Calculated properties

r2SCAN meta-GGA predicts that In5Ga2Sn5 (C2/m, #12) has a 4p orbital population per Ga atom (occupied states) of 1.8, a band center ε_4p − EF of occupied Ga states of -3.70 eV, a 5s orbital population per Sn atom (occupied states) of 1.6, a band center ε_5s − EF of occupied Sn states of -6.51 eV, a 5p orbital population per Sn atom (occupied states) of 2.3 and a band center ε_5p − EF of occupied Sn states of -3.11 eV. r²SCAN+rVV10 predicts that CaPb2Cl6 (P4_2/mnm, #136) has a 6s orbital population per Pb atom (occupied states) of 2.0, a band center ε_6s − E_VBM of occupied Pb states of -5.93 eV, a 6p orbital population per Pb atom (occupied states) of 1.2, a 3p orbital population per Cl atom (occupied states) of 5.6 and a band center ε_3p − E_VBM of occupied Cl states of -1.94 eV. r²SCAN+rVV10 predicts that Ag2MnGeTe4 (Pmn21) has a 4d orbital population per Ag atom (occupied states) of 9.9, a band center ε_4d − E_VBM of occupied Ag states of -4.06 eV, a 3d orbital population per Mn atom (occupied states) of 5.4, a band center ε_3d − E_VBM of occupied Mn states of -3.47 eV, a 4s orbital population per Ge atom (occupied states) of 1.4 and a band center ε_4s − E_VBM of occupied Ge states of -9.69 eV. r²SCAN+rVV10 predicts that C3H15Mo3N3S4 (P-1, #2) has a 2p orbital population per C atom (occupied states) of 3.1, a band center ε_2p − E_VBM of occupied C states of -5.90 eV, a 3p orbital population per S atom (occupied states) of 4.6 and a band center ε_3p − E_VBM of occupied S states of -2.47 eV. r2SCAN meta-GGA gives Sc4CBi2N (P-3m1, #164) a 3d orbital population per Sc atom (occupied states) of 1.8, a band center ε_3d − EF of occupied Sc states of -2.55 eV, a 2p orbital population per C atom (occupied states) of 3.5, a band center ε_2p − EF of occupied C states of -2.46 eV, a 6s orbital population per Bi atom (occupied states) of 1.8 and a band center ε_6s − EF of occupied Bi states of -11.63 eV. r²SCAN+rVV10 gives BaAu2GeSe2S2 (C2) a 4p orbital population per Ge atom (occupied states) of 2.2, a 4p orbital population per Se atom (occupied states) of 4.7, a band center ε_4p − E_VBM of occupied Se states of -3.35 eV, a 3p orbital population per S atom (occupied states) of 4.8 and a band center ε_3p − E_VBM of occupied S states of -3.67 eV. r2SCAN meta-GGA gives NiGeTe (P2_1/c, #14) a 3d orbital population per Ni atom (occupied states) of 8.8, a band center ε_3d − EF of occupied Ni states of -2.50 eV, a 4s orbital population per Ge atom (occupied states) of 1.6, a band center ε_4s − EF of occupied Ge states of -8.41 eV, a 4p orbital population per Ge atom (occupied states) of 2.6 and a band center ε_4p − EF of occupied Ge states of -3.46 eV. r²SCAN+rVV10 gives NaTiVTe4 (P1, #1) a 3d orbital population per Ti atom (occupied states) of 2.8, a band center ε_3d − EF of occupied Ti states of -2.37 eV, a 3d orbital population per V atom (occupied states) of 3.8, a band center ε_3d − EF of occupied V states of -1.49 eV, a 5s orbital population per Te atom (occupied states) of 1.8 and a band center ε_5s − EF of occupied Te states of -11.14 eV.